{"compound": "homogeneous gas reaction in which Zn(C2H5)2 and BH3 swap ligands to yield ZnH(C2H5) and BH2CH2CH3", "method": "ωB97X-D3(BJ)", "r(Zn–C) of the reacting bond in the first reactant [angstrom]": 1.96, "Zn-C Mayer BO (reacting bond, reactant 1)": 0.97, "Zn partial charge in the first reactant (Hirshfeld scheme) [e]": 0.48, "B–H bond length (reacting bond, second reactant) [angstrom]": 1.20, "Mayer bond order of the reacting B-H bond in the second reactant": 0.98, "Hirshfeld charge at the B center of the second reactant [e]": 0.18}
{"compound": "the gas-phase protolysis Zn(CH3)2 + CH3OH → Zn(CH3O)(CH3) + CH4", "method": "ωB97X-D3(BJ)", "r(Zn–C) of the reacting bond in the first reactant [angstrom]": 1.94, "Zn-C Mayer BO (reacting bond, reactant 1)": 1.01, "Zn partial charge in the first reactant (Hirshfeld scheme) [e]": 0.48, "H–O bond length (reacting bond, second reactant) [angstrom]": 0.96, "Mayer bond order of the reacting H-O bond in the second reactant": 0.98}
{"compound": "gaseous ZnEt2(NMe3)", "method": "PBE0-D3(BJ)", "Zn-C internuclear separation (center-ligand) [angstrom]": 1.964, "Zn-N internuclear separation (center-ligand) [angstrom]": 2.379, "IAO net atomic charge on the central zinc atom [e]": 1.20, "atoms-in-molecules (AIM) charge of the central Zn atom [e]": 0.84}
{"compound": "gaseous ZnEt(NEt2)⁺", "system": "doublet, cation of: (diethylamido)(ethyl)zinc", "method": "ωB97X-D3(BJ)", "Zn–C distance (center to ligand) [angstrom]": 1.927, "Zn–N distance [angstrom]": 1.957, "θ(C–Zn–N) [degrees]": 178}
{"compound": "pre-reaction complex of the gas-phase ligand exchange Co(CH2CHCH2)(CO)3 + Zn(C2H5)2 → Co(C2H5)(CO)3 + Zn(CH2CHCH2)(C2H5)", "system": "spin-zero state", "method": "ωB97X-D3(BJ)", "r(Zn–C) for the bond made in the reaction [angstrom]": 2.51, "Mayer bond order for the zinc–carbon bond established in the course of the reaction": 0.45}
{"compound": "the transition state of the gas-phase protolysis Zn(CH3)2 + CH3OH → Zn(CH3O)(CH3) + CH4", "system": "singlet path", "method": "ωB97X-D3(BJ)", "breaking zinc–carbon bond distance [angstrom]": 2.20, "Zn-C Mayer bond order (breaking bond)": 0.54, "breaking hydrogen–oxygen bond distance [angstrom]": 1.23, "H-O Mayer bond order (breaking bond)": 0.39, "length of the forming Zn–O bond [angstrom]": 2.00, "Mayer bond order of the forming Zn-O bond": 0.42}
{"compound": "gaseous ZnMe(OPh)⁻", "system": "doublet, anion of: methyl(phenoxo)zinc", "method": "ωB97X-D3(BJ)", "Zn–C distance (center to ligand) [angstrom]": 2.035, "Zn–O distance [angstrom]": 1.980, "θ(C–Zn–O) [degrees]": 119}
{"compound": "transition state for gas-phase ligand exchange between AlH(CH3)2 and Zn(C2H5)2 to give AlH(C2H5)(CH3) and Zn(C2H5)(CH3)", "system": "reaction path with spin multiplicity 1", "method": "ωB97X-D3(BJ)", "length of the forming Zn–C bond [angstrom]": 2.37, "Mayer bond order of the forming Zn-C bond": 0.33}
{"compound": "gaseous [Zn(iBu)2]2", "method": "PBE0-D3(BJ)", "Zn-C internuclear separation (center-ligand) [angstrom]": 1.946, "IAO net atomic charge on the central zinc atom [e]": 1.14, "atoms-in-molecules (AIM) charge of the central Zn atom [e]": 0.79, "distance between the two central atoms [angstrom]": 3.192}
{"compound": "gaseous ZnMeF", "method": "PBE0-D3(BJ)", "Zn-C internuclear separation (center-ligand) [angstrom]": 1.899, "Zn-F internuclear separation (center-ligand) [angstrom]": 1.741, "IAO net atomic charge on the central zinc atom [e]": 1.31, "atoms-in-molecules (AIM) charge of the central Zn atom [e]": 1.03}
{"compound": "gaseous ZnMe(dmae)", "system": "dmae: 2-dimethylaminoethoxo", "method": "PBE0-D3(BJ)", "Zn-C internuclear separation (center-ligand) [angstrom]": 1.927, "Zn-O internuclear separation (center-ligand) [angstrom]": 1.827, "Zn-N internuclear separation (center-ligand) [angstrom]": 2.260, "IAO net atomic charge on the central zinc atom [e]": 1.31, "atoms-in-molecules (AIM) charge of the central Zn atom [e]": 1.01}
{"compound": "gaseous ZnEt(OtBu)⁺", "system": "doublet, cation of: (tert-butoxo)(ethyl)zinc", "method": "ωB97X-D3(BJ)", "Zn–C distance (center to ligand) [angstrom]": 1.929, "Zn–O distance [angstrom]": 1.930, "θ(C–Zn–O) [degrees]": 180}
{"compound": "gaseous Zn(CF3)2", "system": "name: bis(trifluoromethyl)zinc", "method": "ωB97X-D3(BJ)", "Zn–C distance (center to ligand) [angstrom]": 1.988, "bond angle ∠(C–Zn–C) [degrees]": 180}
{"compound": "gaseous ZnMe(OiPr)⁻", "system": "doublet, anion of: isopropoxo(methyl)zinc", "method": "ωB97X-D3(BJ)", "remark": "the ion is at best metastable", "Zn–C distance (center to ligand) [angstrom]": 2.041, "Zn–O distance [angstrom]": 1.923, "θ(C–Zn–O) [degrees]": 121}
{"compound": "saddle point of the gas-phase Zn(C2H5)2 + HN(CH3)2 → Zn(N(CH3)2)(C2H5) + C2H6 protolysis step", "system": "reaction path with spin multiplicity 1", "method": "ωB97X-D3(BJ)", "breaking zinc–carbon bond distance [angstrom]": 2.28, "Zn-C Mayer bond order (breaking bond)": 0.45, "breaking hydrogen–nitrogen bond distance [angstrom]": 1.31, "H-N Mayer bond order (breaking bond)": 0.37, "length of the forming Zn–N bond [angstrom]": 2.01, "Mayer bond order of the forming Zn-N bond": 0.49}
{"compound": "gaseous ZnMeF⁺", "system": "doublet, cation of: fluoro(methyl)zinc", "method": "ωB97X-D3(BJ)", "Zn–C distance [angstrom]": 2.169, "Zn–F distance [angstrom]": 1.721, "θ(C–Zn–F) [degrees]": 179}
{"compound": "gaseous ZnMe(SiCl3)⁻", "system": "doublet, anion of: methyl(trichlorosilyl)zinc", "method": "ωB97X-D3(BJ)", "Zn–C distance [angstrom]": 2.021, "Zn–Si distance [angstrom]": 2.467, "θ(C–Zn–Si) [degrees]": 125}
{"compound": "gaseous ZnMe(OAc)", "method": "PBE0-D3(BJ)", "Zn-C internuclear separation (center-ligand) [angstrom]": 1.920, "shortest centre–ligand Zn–O bond length [angstrom]": 2.033, "maximum centre–ligand Zn–O bond distance [angstrom]": 2.036, "IAO net atomic charge on the central zinc atom [e]": 1.30, "atoms-in-molecules (AIM) charge of the central Zn atom [e]": 1.05}
{"compound": "gaseous ZnEt2(NCMe)⁻", "system": "doublet, anion of: (acetonitrile)diethylzinc", "method": "ωB97X-D3(BJ)", "remark": "the ion is at best metastable", "Zn–C distance (center to ligand) [angstrom]": 2.026, "Zn–N distance [angstrom]": 1.990, "bond angle ∠(C–Zn–C) [degrees]": 136, "θ(C–Zn–N) [degrees]": 112}
{"compound": "gaseous [ZnMe(NEt2)]2", "method": "PBE0-D3(BJ)", "Zn-C internuclear separation (center-ligand) [angstrom]": 1.950, "shortest centre–ligand Zn–N bond length [angstrom]": 2.040, "maximum centre–ligand Zn–N bond distance [angstrom]": 2.044, "IAO net atomic charge on the central zinc atom [e]": 1.28, "atoms-in-molecules (AIM) charge of the central Zn atom [e]": 0.98, "distance between the two central atoms [angstrom]": 2.854}
{"compound": "gaseous ZnMe2(NH2Me)", "method": "PBE0-D3(BJ)", "Zn-C internuclear separation (center-ligand) [angstrom]": 1.953, "Zn-N internuclear separation (center-ligand) [angstrom]": 2.346, "IAO net atomic charge on the central zinc atom [e]": 1.23, "atoms-in-molecules (AIM) charge of the central Zn atom [e]": 0.86}
{"compound": "gaseous Zn(iPr)2⁺", "system": "doublet, cation of: diisopropylzinc", "method": "ωB97X-D3(BJ)", "Zn–C distance (center to ligand) [angstrom]": 2.079, "bond angle ∠(C–Zn–C) [degrees]": 179}
{"compound": "gaseous Zn(CH2Ph)Cl", "method": "PBE0-D3(BJ)", "Zn-C internuclear separation (center-ligand) [angstrom]": 1.930, "Zn-Cl internuclear separation (center-ligand) [angstrom]": 2.090, "IAO net atomic charge on the central zinc atom [e]": 1.23, "atoms-in-molecules (AIM) charge of the central Zn atom [e]": 0.93}
{"compound": "gaseous ZnMe2(PMe3)", "system": "name: dimethyl(trimethylphosphine)zinc", "method": "ωB97X-D3(BJ)", "Zn–C distance (center to ligand) [angstrom]": 1.976, "Zn–P distance [angstrom]": 2.580, "bond angle ∠(C–Zn–C) [degrees]": 157, "smallest C–Zn–P valence angle [degrees]": 98, "largest angle subtended at Zn by C and P [degrees]": 106}